{"formula": "B1 TiC", "case": "tin atom occupying a titanium lattice site (SnTi)", "xc": "RPBE", "remark": "not checked against measurements", "trace of the relaxation volume tensor [Å^3]": 7.0, "formation energy sensitivity to equibiaxial tensile strain in the (001) plane, ∂E_form/∂ε [meV/%]": -156, "strain coefficient of the formation energy for uniaxial stress along [100], tension positive [meV/%]": -63}
{"formula": "GaP", "case": "gallium monovacancy (VGa), charge 0, spin 3/2, about Td symmetry, nucleus: Ga with 4 P at 2.36 Å, 5.95 Å from the atom with the most spin, mean of 12 alike", "xc": "r2SCAN on HSE06 geometries", "remark": "the isotropic part lacks core polarization; in a test radical the isotropic part was over 25% off the all-electron value", "⁶⁹Ga isotropic hyperfine coupling [MHz]": -0.86, "b(⁶⁹Ga) (axial hf term, A∥ = a + 2b) [MHz]": 0.08}
{"formula": "La–Pt pair (neutral atoms, isolated)", "case": "most stable electronic state found, E = 0 for the dissociated atoms", "xc": "scalar-relativistic ωB97M-V", "remark": "not checked against measurements; lacks spin-orbit coupling, which matters here", "interatomic potential at 1.2 Å [eV]": 124.6, "interatomic potential at 1.3 Å [eV]": 76.16, "interatomic potential at 1.4 Å [eV]": 45.80, "interatomic potential at 1.5 Å [eV]": 26.56, "interatomic potential at 1.6 Å [eV]": 14.20, "interatomic potential at 1.8 Å [eV]": 1.362}
{"formula": "decomposition of adsorbed CHOH to adsorbed CH and adsorbed OH on the Ru(101̄5) surface", "xc": "rev-vdW-DF2", "remark": "not checked against measurements", "energy of reaction with all species adsorbed separately [eV]": -1.47}
{"formula": "2H-WSe₂", "case": "nitrogen–tantalum defect pair (NSe–TaW), 2H polytype, at the measured lattice, charge -1, Cs symmetry, local vibrational mode: the 2nd highest of 4", "xc": "r2SCAN meta-GGA", "harmonic ¹⁴N → ¹⁵N isotope shift for the defect N atom [1/cm]": -18.7}
{"formula": "Zr(NEtMe)4 adsorbed on Si(111), with one H on each top Si atom", "case": "adsorbed as the whole molecule, 0.65 per square nanometre", "xc": "r2SCAN+rVV10", "net Bader charge of the adsorbate [e]": 0.00, "change in vacuum level on adsorption [eV]": -0.17}
{"formula": "gas-phase reaction SiMe3(NC4H8) + HF → SiMe2F(NC4H8) + CH4", "case": "NC4H8: pyrrolidino", "xc": "transition-state theory on r2SCAN-D4//PBE0-D3(BJ)", "remark": "not checked against measurements; the barrier from the reactants' complex may be much higher", "log10 of the reaction frequency per molecule (s⁻¹) in 100 Pa of co-reactant at 200 °C": -10.2, "log10 of the reaction frequency per molecule (s⁻¹) in 100 Pa of co-reactant at 300 °C": -8.1, "log10 of the reaction frequency per molecule (s⁻¹) in 100 Pa of co-reactant at 400 °C": -6.6}
{"formula": "amorphous Al₂O₃ surface with an OH density of 7.2 nm⁻²", "case": "reaction O-H* + MoO2Br2 → O-MoO2Br* + HBr, A = 1.11 nm², P = 10 Pa", "xc": "transition-state theory on ωB97M-V//r2SCAN+rVV10", "remark": "not checked against measurements; one patch of a glass that a learned potential made; other bonds change too; the slab has a lower form", "Arrhenius desorption energy E_des of the gaseous product, T = 250 °C [eV]": 0.40, "log10 k_des (k_des in s⁻¹) for the gaseous product at 250 °C": 11.1}
{"formula": "polar orthorhombic (Pca21) ZrO2 with La on 6.25% of the cation sites and H on 3.12% of the anion sites", "case": "stress-free, one quasi-random Zr30La2O62H2 cell, single domain, axis 1 the long one and 3 along the polarization as counted from fluorite", "xc": "r2SCAN meta-GGA", "remark": "not checked against measurements", "piezoelectric coefficient e33 [C m⁻²]": -1.48, "piezoelectric coefficient e31 [C m⁻²]": -1.94, "piezoelectric coefficient e32 [C m⁻²]": -1.79, "piezoelectric coefficient e15 [C m⁻²]": -0.33, "piezoelectric coefficient e24 [C m⁻²]": 0.64}
{"formula": "wurtzite AlN", "sg": "P63mc", "case": "C on Al's site, charge 0, spin 1/2, about Cs symmetry", "xc": "DD-PBE0 on HSE06 geometries", "N↑ − N↓ summed over all Al atoms [electrons]": 0.17, "N↑ − N↓ summed over all C atoms [electrons]": 0.64, "N↑ − N↓ summed over all N atoms [electrons]": 0.19}
{"formula": "a free-standing (111) film of 5 cation layers cut from cubic (fluorite, Fm-3m) CeO2", "case": "with 1 H2O taken up on each face per 51 Å² cell", "xc": "r2SCAN on r2SCAN+rVV10 geometries", "remark": "not checked against measurements", "energy relative to the bulk cubic (fluorite, Fm-3m) phase and free H2O at 0 K [meV per cation]": 208.1}
{"formula": "charge-compensated Er-doped tetragonal Hf₀.₅Zr₀.₅O₂ (P42/nmc) with Er on 6.25% of cation sites and vacancies on 1.56% of O sites", "case": "polar-phase (111) in-plane lattice, ε∥ = +2%, this phase in its lowest-energy epitaxial orientation, single quasirandom Hf₁₅Zr₁₅Er₂O₆₃ supercell", "xc": "r2SCAN+rVV10", "remark": "the tetragonal cell is distorted, and is tetragonal only on average", "volume/cation [Å^3]": 34.09, "average in-plane normal stress, (σ1 + σ2)/2, tension positive [GPa]": 3.3}